Calculations on Al(N(CH$_{3}$)$_{2}$)F* -> AlF* + N(CH$_{3}$)$_{2}$* on D023-ZrAl$_{3}$(110), Al terminated with harmonic transition-state theory on RPBE//rev-vdW-DF2 yield a log₁₀ of the forward rate constant k$_{f}$ (s⁻¹) at 200 °C of 5.3, a log₁₀ of the forward rate constant k$_{f}$ (s⁻¹) at 300 °C of 6.8, a log₁₀ of the forward rate constant k$_{f}$ (s⁻¹) at 400 °C of 7.8 and a log10 k$_{b}$ (s⁻¹ per site, unit coverages) at 300 °C of 7.1.

With harmonic transition-state theory on r2SCAN+rVV10//rev-vdW-DF2, we obtain for the reaction SiH3N(CH3)2* → N(CH3)2* + SiH3* on Si-terminated Mo3Si(110) precovered with 5.9 I per nm² (1.35 nm² cell) (remark: the same calculation in rev-vdW-DF2 missed its lab check on clean surfaces' barriers; the layer rearranges into a higher form than its reference, and a lower one may exist; may be too fast, as any rise to the separated fragments isn't counted) a log₁₀ of the forward rate constant k$_{f}$ (s⁻¹) at 200 °C of -15.4, a log₁₀ of the forward rate constant k$_{f}$ (s⁻¹) at 300 °C of -11.1, a log₁₀ of the forward rate constant k$_{f}$ (s⁻¹) at 400 °C of -8.0 and a decadic logarithm of the reactive sticking coefficient at 300 °C in the absence of blocking by the layer of -24.0.

With harmonic transition-state theory on r2SCAN+rVV10//rev-vdW-DF2, we obtain for SiH$_{3}$CH$_{3}$* dissociation to CH$_{3}$* and SiH$_{3}$* on the Si-terminated TaSi$_{2}$(10$\bar{1}$2) surface at a precoverage of 15.7 F nm⁻² (1.53 nm² cell) (remark: the same calculation in rev-vdW-DF2 missed its lab check on clean surfaces' barriers; the surface itself rearranges; the layer rearranges into a lower form than its reference; the layer has a lower arrangement that the search missed; the barrier may be too high, as the path starts above the reactants' lowest state; counts from the reactant's rearranged layer; the top may be too high, as its layer is in a higher form than the reactant's; the search may have missed a lower arrangement of the layer; may include a further rebuilding of the surface) a log₁₀ of the forward rate constant k$_{f}$ (s⁻¹) at 200 °C of -5.6, a log₁₀ of the forward rate constant k$_{f}$ (s⁻¹) at 300 °C of -2.6 and a log₁₀ of the forward rate constant k$_{f}$ (s⁻¹) at 400 °C of -0.5.

Calculations on SiBrCl* → SiCl* + Br* on the Sc/Si-terminated ScSi(010) surface (lattice constants c < a < b) with harmonic transition-state theory on r2SCAN+rVV10//rev-vdW-DF2 (remark: the same calculation in rev-vdW-DF2 missed its lab check on barriers; the saddle is mainly another motion than the bond's breaking) yield a log₁₀ of the forward rate constant k$_{f}$ (s⁻¹) at 200 °C of 12.2, a log₁₀ of the forward rate constant k$_{f}$ (s⁻¹) at 300 °C of 12.2 and a log₁₀ of the forward rate constant k$_{f}$ (s⁻¹) at 400 °C of 12.2.

Calculations on CH$_{3}$CH$_{2}$OH* dissociation to CH$_{3}$CHOH* and H* on the Mo(110) surface at a Cp precoverage of 2.3 nm⁻² (1.75 nm² cell) with harmonic transition-state theory on optB88-vdW//rev-vdW-DF2 (remark: the same calculation in rev-vdW-DF2 missed its lab check on clean surfaces' barriers) yield a log₁₀ of the forward rate constant k$_{f}$ (s⁻¹) at 200 °C of 3.5, a log₁₀ of the forward rate constant k$_{f}$ (s⁻¹) at 300 °C of 5.0, a log₁₀ of the forward rate constant k$_{f}$ (s⁻¹) at 400 °C of 6.1 and a log10 k$_{b}$ (s⁻¹ per site, unit coverages) at 300 °C of 1.4.

With harmonic transition-state theory on r2SCAN+rVV10//rev-vdW-DF2, we obtain for CoH(PF$_{3}$)$_{4}$* dissociation to CoH(PF$_{3}$)$_{3}$* and PF$_{3}$* on the Si-terminated CoSi$_{2}$(111) surface at a precoverage of 5.4 Cl nm⁻² (1.49 nm² cell) (remark: the same calculation in rev-vdW-DF2 missed its lab check on clean surfaces' barriers; the barrier may be too high, as the path starts above the reactants' lowest state; only an estimate, as no saddle converged; may be too fast, as any rise to the separated fragments isn't counted) a log₁₀ of the forward rate constant k$_{f}$ (s⁻¹) at 200 °C of -11.2, a log₁₀ of the forward rate constant k$_{f}$ (s⁻¹) at 300 °C of -7.0, a log₁₀ of the forward rate constant k$_{f}$ (s⁻¹) at 400 °C of -4.0 and a decadic logarithm of the reactive sticking coefficient at 300 °C in the absence of blocking by the layer of -17.6.

Calculations on the elementary step Rh(CH$_{2}$CHCH$_{2}$)(CO)$_{2}$* → Rh(CO)$_{2}$* + CH$_{2}$CHCH$_{2}$* on Rh(111) at an H precoverage of 9.9 nm⁻² (1.01 nm² cell) with harmonic transition-state theory on RPBE//rev-vdW-DF2 (remark: the barrier may be too high, as the path starts above the reactants' lowest state; may be too fast, as any rise to the separated fragments isn't counted) yield a log₁₀ of the forward rate constant k$_{f}$ (s⁻¹) at 200 °C of -4.5, a log₁₀ of the forward rate constant k$_{f}$ (s⁻¹) at 300 °C of -1.5, a log₁₀ of the forward rate constant k$_{f}$ (s⁻¹) at 400 °C of 0.7 and a decadic logarithm of the reactive sticking coefficient at 300 °C in the absence of blocking by the layer of -8.9.

With harmonic transition-state theory on RPBE//rev-vdW-DF2, we obtain for WO$_{2}$Cl$_{2}$* + Si(CH$_{3}$)$_{3}$* → WO$_{2}$Cl* + SiCl(CH$_{3}$)$_{3}$* on W(110) (remark: a pose with a barely broken bond is lower; an earlier saddle may be higher) a log10 of the forward reaction rate per site in s⁻¹ at unit coverages and 200 °C of -1.3, a log10 of the forward reaction rate per site in s⁻¹ at unit coverages and 300 °C of 1.5 and a log10 of the forward reaction rate per site in s⁻¹ at unit coverages and 400 °C of 3.4.

With harmonic transition-state theory on RPBE//rev-vdW-DF2, we obtain for the SiCl$_{4}$* → SiCl$_{3}$* + Cl* step on Ni/Si-terminated NiSi(111) carrying 1.3 preadsorbed N,N'-diisopropylacetamidinate (iPr-amd) ligands per nm² (1.54 nm² cell, iPr-amd: N,N'-diisopropylacetamidinate) (remark: DFT didn't follow the whole path; may be too fast, as any rise to the separated fragments isn't counted; the reactant is unbound in this method, so this means little) a log₁₀ of the forward rate constant k$_{f}$ (s⁻¹) at 200 °C of -4.5, a log₁₀ of the forward rate constant k$_{f}$ (s⁻¹) at 300 °C of -1.6 and a log₁₀ of the forward rate constant k$_{f}$ (s⁻¹) at 400 °C of 0.4.

With harmonic transition-state theory on r2SCAN+rVV10//rev-vdW-DF2, we obtain for the elementary step CH$_{4}$* → CH$_{3}$* + H* on the CH$_{3}$-precovered (5.2 per nm²) Si-terminated NiSi$_{2}$(111) surface (1.15 nm² cell) (remark: the same calculation in rev-vdW-DF2 missed its lab check on clean surfaces' barriers) a log₁₀ of the forward rate constant k$_{f}$ (s⁻¹) at 200 °C of -6.2, a log₁₀ of the forward rate constant k$_{f}$ (s⁻¹) at 300 °C of -3.4, a log₁₀ of the forward rate constant k$_{f}$ (s⁻¹) at 400 °C of -1.4, a log10 k$_{b}$ (s⁻¹ per site, unit coverages) at 300 °C of -3.6 and a decadic logarithm of the reactive sticking coefficient at 300 °C in the absence of blocking by the layer of -14.6.

Calculations on the reaction SiH3CH3* → CH3* + SiH3* on Ni-terminated δ-Ni2Si(100) (axes b < a < c) precovered with 5.7 Cl per nm² (1.05 nm² cell) with harmonic transition-state theory on rev-vdW-DF2 (remark: this method missed its lab check on clean surfaces' barriers; the layer rearranges into a higher form than its reference, and a lower one may exist; the barrier may be too low, as DFT didn't follow the whole path) yield a log₁₀ of the forward rate constant k$_{f}$ (s⁻¹) at 200 °C of -2.5, a log₁₀ of the forward rate constant k$_{f}$ (s⁻¹) at 300 °C of 0.0, a log₁₀ of the forward rate constant k$_{f}$ (s⁻¹) at 400 °C of 1.8, a log10 k$_{b}$ (s⁻¹ per site, unit coverages) at 300 °C of 1.9 and a decadic logarithm of the reactive sticking coefficient at 300 °C in the absence of blocking by the layer of -3.9.

With harmonic transition-state theory on optB88-vdW//rev-vdW-DF2, we obtain for the reaction Ir(MeCp)(cod)* + O* → Ir(cod)* + cyclo[C(CH3)(O)CHCHCHCH]* on Ir(211) (cod: 1,5-cyclooctadiene) (remark: the same calculation in rev-vdW-DF2 missed its lab check on barriers; an adsorbate's ring lies on the surface, and has nearly left its metal; the saddle is only one stage's, and another may be higher; a much lower path may exist; DFT didn't follow the whole path) a log10 of the forward reaction rate per site in s⁻¹ at unit coverages and 200 °C of -16.5, a log10 of the forward reaction rate per site in s⁻¹ at unit coverages and 300 °C of -11.4 and a log10 of the forward reaction rate per site in s⁻¹ at unit coverages and 400 °C of -7.8.